Calculated properties

With DD-PBE0, we obtain for O interstitial in amorphous In-Ga-O (In:Ga = 3:1) (at a site where it rests at charge 0 as a peroxide ion, with O bonded to Ga at 2.07 Å, In at 2.25 Å, In at 2.61 Å, and O bonded to In at 2.05 Å, In at 2.19 Å) (remark: a learned potential made the glass; not checked against measurements, and a related check on crystals missed; a single hole may be bound too weakly; one site in one model; includes a lasting rearrangement of the glass; a lower form of another sort isn't counted) a (-1/-2) defect level below the bottom of the conduction band of 1.14 eV and a (-1/-2) defect level above the top of the valence band of 1.87 eV.

Calculations on a P_i center in rhombohedral LiNbO3 [R3c] with hybrid DFT (HSE06) (remark: a lower state may be missing; the host's gap is unsure; this method missed its lab check) yield a (+3/+2) defect level below the bottom of the conduction band of 0.68 eV.